## monoclinic Sc₄GeTe₄ (110) surface [C2/m, #12], 3.8 Å thick layer
PET-MAD-S 1.6 (machine-learned potential) results
surface energy: 0.64 J/m²

## tetragonal CuIn (100) surface [I4/m, #87], 9.4 Å thick layer
DFT-r2SCAN results
surface energy: 0.91 J/m²

## Ti4IrRh [P4/mmm], (101) surface, 11.6 Å film
HSEsol+SOC results
remark: doubtful: it includes the strain energy of another functional's geometry
surface energy: 2.82 J/m²

## rhombohedral Cd₄ZnO₅ (112̄0) surface [R3m, #160], 7.0 Å thick layer
DFT-PBEsol results
surface energy: 0.74 J/m²

## tetragonal Rh₃BSn (100) surface [I4/mcm, #140], 5.7 Å thick layer
DFT-r2SCAN results
surface energy: 1.68 J/m²

## NiFe [P4/nmm], (100) surface, 6.1 Å film
DFT-PBEsol results
surface energy: 2.82 J/m²

## hexagonal Hf₃Ir₂CuAl₃ (101̄0) surface [P6̄2m, #189], 18.6 Å thick layer
PET-OMat-S (machine-learned potential) results
surface energy: 2.04 J/m²

## monoclinic CuIrS₂ (110) surface [P2₁/m, #11], 12.2 Å thick layer
DFT-r2SCAN results
remark: doubtful: it includes the strain energy of another functional's geometry
surface energy: 1.00 J/m²

## tetragonal Pd₂Ge (100) surface [I4/mmm, #139], 13.9 Å thick layer
DFT-HSE06 results
remark: doubtful: it includes the strain energy of another functional's geometry
surface energy: 1.05 J/m²

## tetragonal SrCaTe₄ (100) surface [P4/nbm, #125], 3.4 Å thick layer
MACE-MPA-0 (machine-learned potential) results
surface energy: 0.43 J/m²

## tetragonal Ti₅Co₄Cu (110) surface [P4/mmm, #123], 4.1 Å thick layer
DFT-PBEsol results
surface energy: 1.92 J/m²

## tetragonal Ti₃MoCo₂ (101) surface [P4/mmm, #123], 5.7 Å thick layer
EAM (force field) results
surface energy: 1.91 J/m²